Relaxed structures from a DFT study of the reaction PH3(g) + Cl* → PH2* + HCl(g) (exchange with a surface group; the molecule's H atom bonds to the surface group's Cl atom, and the rest of the molecule stays on the surface) at a surface Ga atom at the trench's edge on otherwise clean GaAs(001)-β2(2×4)

They can include metastable forms and reference structures, such as a clean host or a free molecule. Learned potentials proposed many of the starting structures, and made any amorphous part.

A slab (As56ClGa44H28P), relaxed in r2SCAN+rVV10 with the first 56 atoms held:
130
Lattice="15.9741 0 0 0 15.9741 0 0 0 22.5" pbc="T T F"
H 0.833 0 6
H 3.16 0 6
H 7.154 0 6
H 8.82 0 6
H 11.147 0 6
H 15.141 0 6
H 3.16 3.994 6
H 4.827 3.994 6
H 7.154 3.994 6
H 11.147 3.994 6
H 12.814 3.994 6
H 15.141 3.994 6
H 0.833 7.987 6
H 3.16 7.987 6
H 7.154 7.987 6
H 8.82 7.987 6
H 11.147 7.987 6
H 15.141 7.987 6
H 3.16 11.981 6
H 4.827 11.981 6
H 7.154 11.981 6
H 11.147 11.981 6
H 12.814 11.981 6
H 15.141 11.981 6
As 1.997 0 6.994
As 5.99 0 6.994
As 9.984 0 6.994
As 13.977 0 6.994
As 1.997 3.994 6.994
As 5.99 3.994 6.994
As 9.984 3.994 6.994
As 13.977 3.994 6.994
As 1.997 7.987 6.994
As 5.99 7.987 6.994
As 9.984 7.987 6.994
As 13.977 7.987 6.994
As 1.997 11.981 6.994
As 5.99 11.981 6.994
As 9.984 11.981 6.994
As 13.977 11.981 6.994
Ga 1.997 1.997 8.406
Ga 5.99 1.997 8.406
Ga 9.984 1.997 8.406
Ga 13.977 1.997 8.406
Ga 1.997 5.99 8.406
Ga 5.99 5.99 8.406
Ga 9.984 5.99 8.406
Ga 13.977 5.99 8.406
Ga 1.997 9.984 8.406
Ga 5.99 9.984 8.406
Ga 9.984 9.984 8.406
Ga 13.977 9.984 8.406
Ga 1.997 13.977 8.406
Ga 5.99 13.977 8.406
Ga 9.984 13.977 8.406
Ga 13.977 13.977 8.406
As 4.013 2.004 9.807
As 11.973 1.958 9.762
As 0.047 2.079 9.756
As 8.004 2.083 9.808
As 8.001 5.903 9.805
As 4.013 5.977 9.809
As 11.975 9.949 9.758
As 4.013 10.001 9.804
As 0.048 10.06 9.757
As 8.006 10.051 9.813
As 8.007 13.913 9.816
As 4.015 13.967 9.809
As 12.048 5.99 9.912
As 15.953 5.952 9.898
As 15.958 13.932 9.891
As 12.048 13.974 9.9
Ga 8.081 0.02 11.099
Ga 15.802 0.098 11.141
Ga 4.067 7.991 11.141
Ga 8.077 7.965 11.081
Ga 12.309 0.061 11.233
Ga 12.317 8.071 11.242
Ga 15.767 8.092 11.16
Ga 4.088 15.972 11.157
Ga 12.156 3.878 11.291
Ga 15.91 3.92 11.349
Ga 4.091 3.988 11.284
Ga 12.208 11.875 11.264
Ga 15.914 11.905 11.346
Ga 4.099 11.983 11.287
Ga 8.053 11.981 11.34
Ga 8.055 4.001 11.355
As 1.956 0.009 12.444
As 1.941 8.007 12.441
As 6.079 7.996 12.45
As 10.149 7.976 12.429
As 6.093 0.003 12.468
As 10.157 0.025 12.455
As 10.053 3.968 12.74
As 14.094 0.714 12.784
As 14.027 3.255 12.805
As 2.078 3.983 12.76
As 6.051 3.963 12.835
As 14.074 8.721 12.825
As 14.036 11.261 12.812
As 2.087 11.982 12.755
As 6.064 11.987 12.841
As 10.088 11.988 12.771
Ga 2.672 1.845 13.825
Ga 2.62 6.142 13.796
Ga 2.666 9.846 13.813
Ga 9.511 9.847 13.793
Ga 2.666 14.13 13.804
Ga 9.464 14.133 13.805
Ga 9.735 1.859 13.997
Ga 10.06 6.096 13.979
Ga 5.913 6.159 14.023
Ga 6.074 1.774 14.129
Ga 6.047 9.791 14.084
Ga 6.072 14.186 14.107
As 8.02 6.833 15.201
H 12.901 1.339 15.336
Cl 11.769 6.096 15.362
P 11.706 2.063 15.526
As 4.11 1.246 15.619
As 8.002 1.271 15.609
As 4.077 6.733 15.6
As 4.117 9.243 15.607
As 8.024 9.284 15.59
As 4.116 14.71 15.604
As 8.024 14.732 15.616
H 12.188 3.375 15.707
H 8.057 6.363 16.634
H 11.382 1.71 16.852

A slab (As56Ga44H27P), relaxed in r2SCAN+rVV10 with the first 56 atoms held:
128
Lattice="15.9741 0 0 0 15.9741 0 0 0 22.5" pbc="T T F"
H 0.833 0 6
H 3.16 0 6
H 7.154 0 6
H 8.82 0 6
H 11.147 0 6
H 15.141 0 6
H 3.16 3.994 6
H 4.827 3.994 6
H 7.154 3.994 6
H 11.147 3.994 6
H 12.814 3.994 6
H 15.141 3.994 6
H 0.833 7.987 6
H 3.16 7.987 6
H 7.154 7.987 6
H 8.82 7.987 6
H 11.147 7.987 6
H 15.141 7.987 6
H 3.16 11.981 6
H 4.827 11.981 6
H 7.154 11.981 6
H 11.147 11.981 6
H 12.814 11.981 6
H 15.141 11.981 6
As 1.997 0 6.994
As 5.99 0 6.994
As 9.984 0 6.994
As 13.977 0 6.994
As 1.997 3.994 6.994
As 5.99 3.994 6.994
As 9.984 3.994 6.994
As 13.977 3.994 6.994
As 1.997 7.987 6.994
As 5.99 7.987 6.994
As 9.984 7.987 6.994
As 13.977 7.987 6.994
As 1.997 11.981 6.994
As 5.99 11.981 6.994
As 9.984 11.981 6.994
As 13.977 11.981 6.994
Ga 1.997 1.997 8.406
Ga 5.99 1.997 8.406
Ga 9.984 1.997 8.406
Ga 13.977 1.997 8.406
Ga 1.997 5.99 8.406
Ga 5.99 5.99 8.406
Ga 9.984 5.99 8.406
Ga 13.977 5.99 8.406
Ga 1.997 9.984 8.406
Ga 5.99 9.984 8.406
Ga 9.984 9.984 8.406
Ga 13.977 9.984 8.406
Ga 1.997 13.977 8.406
Ga 5.99 13.977 8.406
Ga 9.984 13.977 8.406
Ga 13.977 13.977 8.406
As 11.971 1.949 9.768
As 4.013 1.997 9.807
As 0.048 2.07 9.752
As 8.004 2.076 9.812
As 8.006 5.886 9.814
As 4.014 5.971 9.811
As 4.013 9.997 9.806
As 11.975 9.962 9.754
As 0.047 10.066 9.757
As 8.004 10.072 9.811
As 8.005 13.926 9.818
As 4.014 13.966 9.807
As 12.045 5.981 9.904
As 15.957 5.952 9.892
As 15.954 13.941 9.894
As 12.046 13.988 9.906
Ga 8.046 7.974 11.043
Ga 8.082 0.025 11.13
Ga 4.062 7.986 11.141
Ga 15.781 8.091 11.149
Ga 15.768 0.105 11.161
Ga 12.36 8.064 11.195
Ga 4.077 15.967 11.165
Ga 12.276 0.065 11.278
Ga 12.17 3.876 11.288
Ga 15.913 3.917 11.332
Ga 4.094 3.978 11.283
Ga 12.204 11.887 11.264
Ga 15.913 11.913 11.344
Ga 4.095 11.982 11.284
Ga 8.052 12 11.348
Ga 8.079 3.976 11.381
As 1.941 0.009 12.438
As 1.94 8.005 12.445
As 10.165 8.038 12.381
As 10.127 0.075 12.492
As 6.08 7.991 12.456
As 6.077 15.967 12.475
As 14.073 0.74 12.817
As 14.043 3.281 12.795
As 10.097 3.843 12.809
As 6.056 3.932 12.84
As 2.079 3.97 12.75
As 14.077 8.721 12.808
As 14.033 11.258 12.809
As 2.083 11.988 12.755
As 6.055 11.991 12.842
As 10.089 12.013 12.773
Ga 9.729 6.058 13.635
Ga 2.655 1.834 13.835
Ga 2.609 6.125 13.785
Ga 2.661 9.853 13.808
Ga 9.498 9.883 13.786
Ga 2.656 14.138 13.808
Ga 9.458 14.166 13.825
Ga 5.869 6.128 13.998
Ga 6.041 9.798 14.081
Ga 6.064 14.185 14.127
Ga 6.079 1.74 14.162
Ga 9.937 1.745 14.307
H 12.614 2.521 15.114
As 7.997 6.847 15.188
As 4.084 1.244 15.63
As 4.063 6.728 15.594
As 4.115 9.236 15.599
As 8.032 9.286 15.591
As 4.093 14.71 15.614
As 7.996 14.692 15.644
As 7.956 1.221 15.662
P 11.752 1.604 15.774
H 11.199 2.597 16.63
H 8.201 6.293 16.576

A slab (As56Ga44H27P), relaxed in r2SCAN+rVV10 with the first 56 atoms held:
128
Lattice="15.9741 0 0 0 15.9741 0 0 0 22.5" pbc="T T F"
H 0.833 0 6
H 3.16 0 6
H 7.154 0 6
H 8.82 0 6
H 11.147 0 6
H 15.141 0 6
H 3.16 3.994 6
H 4.827 3.994 6
H 7.154 3.994 6
H 11.147 3.994 6
H 12.814 3.994 6
H 15.141 3.994 6
H 0.833 7.987 6
H 3.16 7.987 6
H 7.154 7.987 6
H 8.82 7.987 6
H 11.147 7.987 6
H 15.141 7.987 6
H 3.16 11.981 6
H 4.827 11.981 6
H 7.154 11.981 6
H 11.147 11.981 6
H 12.814 11.981 6
H 15.141 11.981 6
As 1.997 0 6.994
As 5.99 0 6.994
As 9.984 0 6.994
As 13.977 0 6.994
As 1.997 3.994 6.994
As 5.99 3.994 6.994
As 9.984 3.994 6.994
As 13.977 3.994 6.994
As 1.997 7.987 6.994
As 5.99 7.987 6.994
As 9.984 7.987 6.994
As 13.977 7.987 6.994
As 1.997 11.981 6.994
As 5.99 11.981 6.994
As 9.984 11.981 6.994
As 13.977 11.981 6.994
Ga 1.997 1.997 8.406
Ga 5.99 1.997 8.406
Ga 9.984 1.997 8.406
Ga 13.977 1.997 8.406
Ga 1.997 5.99 8.406
Ga 5.99 5.99 8.406
Ga 9.984 5.99 8.406
Ga 13.977 5.99 8.406
Ga 1.997 9.984 8.406
Ga 5.99 9.984 8.406
Ga 9.984 9.984 8.406
Ga 13.977 9.984 8.406
Ga 1.997 13.977 8.406
Ga 5.99 13.977 8.406
Ga 9.984 13.977 8.406
Ga 13.977 13.977 8.406
As 4.012 2.004 9.807
As 11.973 1.963 9.759
As 0.047 2.077 9.759
As 8.004 2.086 9.81
As 8.002 5.905 9.803
As 4.014 5.979 9.811
As 11.973 9.949 9.759
As 4.013 9.999 9.806
As 8.006 10.045 9.812
As 0.047 10.065 9.758
As 8.004 13.895 9.807
As 4.015 13.969 9.811
As 12.048 5.992 9.913
As 15.956 5.953 9.897
As 15.957 13.942 9.896
As 12.048 13.979 9.901
Ga 8.059 0.003 11.071
Ga 4.067 7.992 11.148
Ga 8.086 7.963 11.089
Ga 4.077 0.001 11.161
Ga 12.333 0.073 11.227
Ga 15.782 0.106 11.16
Ga 15.769 8.094 11.157
Ga 12.167 3.877 11.289
Ga 15.902 3.921 11.348
Ga 4.09 3.988 11.282
Ga 12.299 8.072 11.251
Ga 12.209 11.878 11.26
Ga 15.914 11.912 11.346
Ga 4.098 11.983 11.286
Ga 8.055 11.97 11.342
Ga 8.072 4.007 11.358
As 10.144 7.942 12.447
As 1.94 8.005 12.446
As 10.152 15.968 12.419
As 1.949 0.014 12.453
As 6.089 0.001 12.466
As 6.084 7.999 12.451
As 14.077 0.732 12.816
As 14.028 3.269 12.814
As 2.08 3.985 12.76
As 6.059 3.971 12.829
As 10.075 3.99 12.768
As 14.074 8.731 12.817
As 14.035 11.267 12.811
As 2.087 11.984 12.76
As 6.064 11.987 12.84
As 10.092 11.978 12.767
Ga 2.683 1.85 13.826
Ga 9.499 1.851 13.802
Ga 2.63 6.139 13.797
Ga 2.669 9.846 13.815
Ga 9.51 9.834 13.782
Ga 2.673 14.132 13.805
Ga 9.47 14.12 13.801
Ga 5.93 6.166 14.028
Ga 6.084 1.783 14.117
Ga 10.163 6.107 14.09
Ga 6.053 9.792 14.089
Ga 6.079 14.184 14.105
H 12.901 5.994 14.448
As 8.041 6.827 15.205
P 11.984 6.02 15.539
As 4.135 1.247 15.618
As 8.047 1.254 15.605
As 4.085 6.732 15.601
As 4.122 9.242 15.607
As 8.033 9.283 15.589
As 4.126 14.714 15.603
As 8.032 14.717 15.61
H 12.057 7.437 15.657
H 8.016 6.383 16.649

A slab (As56Ga44H27P), relaxed in r2SCAN+rVV10 with the first 56 atoms held:
128
Lattice="15.9741 0 0 0 15.9741 0 0 0 22.5" pbc="T T F"
H 0.833 0 6
H 3.16 0 6
H 7.154 0 6
H 8.82 0 6
H 11.147 0 6
H 15.141 0 6
H 3.16 3.994 6
H 4.827 3.994 6
H 7.154 3.994 6
H 11.147 3.994 6
H 12.814 3.994 6
H 15.141 3.994 6
H 0.833 7.987 6
H 3.16 7.987 6
H 7.154 7.987 6
H 8.82 7.987 6
H 11.147 7.987 6
H 15.141 7.987 6
H 3.16 11.981 6
H 4.827 11.981 6
H 7.154 11.981 6
H 11.147 11.981 6
H 12.814 11.981 6
H 15.141 11.981 6
As 1.997 0 6.994
As 5.99 0 6.994
As 9.984 0 6.994
As 13.977 0 6.994
As 1.997 3.994 6.994
As 5.99 3.994 6.994
As 9.984 3.994 6.994
As 13.977 3.994 6.994
As 1.997 7.987 6.994
As 5.99 7.987 6.994
As 9.984 7.987 6.994
As 13.977 7.987 6.994
As 1.997 11.981 6.994
As 5.99 11.981 6.994
As 9.984 11.981 6.994
As 13.977 11.981 6.994
Ga 1.997 1.997 8.406
Ga 5.99 1.997 8.406
Ga 9.984 1.997 8.406
Ga 13.977 1.997 8.406
Ga 1.997 5.99 8.406
Ga 5.99 5.99 8.406
Ga 9.984 5.99 8.406
Ga 13.977 5.99 8.406
Ga 1.997 9.984 8.406
Ga 5.99 9.984 8.406
Ga 9.984 9.984 8.406
Ga 13.977 9.984 8.406
Ga 1.997 13.977 8.406
Ga 5.99 13.977 8.406
Ga 9.984 13.977 8.406
Ga 13.977 13.977 8.406
As 4.013 2.005 9.807
As 11.973 1.964 9.759
As 0.047 2.077 9.758
As 8.004 2.087 9.81
As 8.002 5.905 9.803
As 4.014 5.979 9.81
As 4.013 10 9.806
As 8.006 10.046 9.813
As 11.973 9.951 9.758
As 0.048 10.065 9.758
As 8.004 13.896 9.807
As 4.015 13.97 9.811
As 12.047 5.992 9.913
As 15.955 5.953 9.897
As 15.957 13.941 9.896
As 12.048 13.98 9.902
Ga 8.06 0.005 11.071
Ga 4.067 7.992 11.147
Ga 8.084 7.963 11.09
Ga 4.078 0.001 11.161
Ga 12.333 0.074 11.227
Ga 15.782 0.106 11.16
Ga 12.298 8.074 11.249
Ga 15.769 8.094 11.158
Ga 12.166 3.877 11.291
Ga 15.903 3.921 11.348
Ga 4.091 3.989 11.282
Ga 12.21 11.879 11.26
Ga 15.916 11.911 11.346
Ga 4.098 11.984 11.287
Ga 8.055 11.971 11.341
Ga 8.074 4.008 11.359
As 10.143 7.944 12.447
As 1.94 8.006 12.447
As 10.151 15.968 12.419
As 1.949 0.016 12.453
As 6.091 0.002 12.466
As 6.083 7.999 12.451
As 14.076 0.731 12.816
As 14.028 3.268 12.813
As 2.081 3.986 12.76
As 6.061 3.973 12.829
As 10.077 3.992 12.77
As 14.072 8.729 12.817
As 14.035 11.266 12.811
As 2.088 11.985 12.761
As 6.064 11.988 12.839
As 10.092 11.98 12.765
Ga 2.684 1.851 13.826
Ga 9.502 1.852 13.802
Ga 2.632 6.14 13.797
Ga 2.67 9.846 13.815
Ga 9.511 9.837 13.781
Ga 2.674 14.134 13.804
Ga 9.47 14.121 13.801
Ga 5.935 6.168 14.03
Ga 6.087 1.785 14.116
Ga 10.169 6.111 14.092
Ga 6.054 9.794 14.088
Ga 6.08 14.185 14.105
H 12.907 5.915 14.506
As 8.044 6.831 15.204
As 4.137 1.249 15.617
As 8.049 1.254 15.605
P 11.966 6.023 15.568
As 4.087 6.732 15.601
H 12.085 7.441 15.629
As 4.123 9.242 15.607
As 8.033 9.286 15.588
As 4.128 14.716 15.603
As 8.033 14.717 15.61
H 8.016 6.386 16.648
